DFT results

Q: What does ωB97M-V//ωB97X-D3(BJ) give for the gas-phase dissociative ionization e⁻ + BMe2(NCO) → BMe2 + NCO⁺ + 2 e⁻ (remark: not checked against measurements)?
A: The thermochemical threshold energy at 0 K is 17.56 eV.

Task: estimate the ωB97M-V//ωB97X-D3(BJ) result for the gas-phase dissociative ionization e⁻ + SnEt2Cl2 → SnEt2Cl + Cl⁺ + 2 e⁻ (remark: not checked against measurements).
Answer: thermochemical threshold energy at 0 K 17.07 eV

Task: estimate the ωB97M-V//ωB97X-D3(BJ) result for electron-impact dissociative attachment of ZrCl3(O2CH) gas forming ZrCl2(O2CH) and Cl⁻ (remark: not checked against measurements).
Answer: thermochemical threshold energy at 0 K 1.07 eV

Task: estimate the ωB97M-V//ωB97X-D3(BJ) result for the gas-phase dissociative ionization e⁻ + SnH3(NH2) → SnH3 + NH2⁺ + 2 e⁻ (remark: not checked against measurements).
Answer: thermochemical threshold energy at 0 K 14.23 eV